According to DFT-r2SCAN, NbN [Fm-3m] (under a constant hydrostatic pressure of 8 GPa, in tension along [100], other stresses relaxed, stress and strain counted from the hydrostatic state) (remark: in r2SCAN the structure is unstable, or nearly so, even before it's strained) has a distance between the Nb-N neighbours that the load stretches most (at 0% tensile strain) of 2.188 Å, a distance between the Nb-N neighbours that the load stretches most (at 1% tensile strain) of 2.210 Å, a distance between the Nb-N neighbours that the load stretches most (at 2.5% tensile strain) of 2.243 Å, a distance between the Nb-N neighbours that the load stretches most (at 5% tensile strain) of 2.298 Å, a distance between the Nb-N neighbours that the load stretches most (at 7.5% tensile strain) of 2.353 Å and a distance between the Nb-N neighbours that the load stretches most (at 10% tensile strain) of 2.407 Å.